| Crystal | Symmetry | Case | Theory | Remark | Result |
|---|---|---|---|---|---|
| diamond cubic Si | Fd-3m | O on Si's site, charge +1, C2v symmetry, atom: the defect's O, with 2 Si as neighbours | r2SCAN | - | largest wavenumber from the one-atom partial Hessian (rest of the lattice frozen) 708 cm-1; Einstein-oscillator wavenumber ν̃_E for one atom vibrating along its second-stiffest axis in an otherwise rigid lattice 324 cm-1; ν̃_E (softest axis, all other atoms fixed) 225 cm-1 |
| single Ta atom on freestanding InSe monolayer with one Se vacancy in the top Se layer | - | - | HSE06+rVV10 on r2SCAN+rVV10 geometries | the same calculation in r2SCAN+rVV10 missed its lab check; a lower state that displaces an atom of the sheet isn't counted | E_sheet + E_free atom − E_sheet+atom at the most stable site 5.10 eV; ΔE_min (ref. adatom on pristine sheet) -0.75 eV |
| clean C54-TiSi2(001) | - | C atom (bonded to H and 2 C, and to Ti of the surface) of intact adsorbed HfCp(NMe2)3, θ = 0.64 nm⁻² | RPBE ΔSCF on r2SCAN+rVV10 geometries | its lab check passed, but had no case like this; the thin slab distorts; the surface is metastable, as it has a lower form; partly dissociated, with a bond stretched by over 18% | C 1s binding energy (referenced to the Fermi level, calibrated to one measured line) 284.19 eV |
| Si-rich a-SiN:H with 13 at.% H (Si52N56H16 model) | - | reaction Si-N + HF → Si-F + H-N of one molecule with one Si-N bond, at one 1.75 Å bond picked as typical, with the attacked Si bonded to 1 H and 3 N, and the leaving N to 3 Si at angles of 108° and 125° to the bond, in the product | r2SCAN+rVV10 | the glass is a bond-switching model; the attacked bond doesn't fully break | d(Si–N) between the attacked and leaving atoms 1.90 Å; internuclear distance r between the attacked silicon and the fluorine of the attacking molecule 1.73 Å; interatomic distance between the reacting molecule's F and the migrating H 2.00 Å; distance between the leaving-group nitrogen and the transferring hydrogen 1.03 Å |